DFT results

crystal & system & theory & remark & I_IR per cell (E ⊥ surface) [km/mol] \\
\hline
otherwise H-covered Si(001)-2×1 & band of the umbrella of SiH3 bonded to Ge (2 modes per cell) at the reacting site after the step Si2H6(g) → SiH3* + SiH3* (at the two atoms of one dimer (bare Ge and bare Ge)), 2.4 nm² cell & rev-vdW-DF2 & not checked against measurements; the product may have lower forms & 220 \\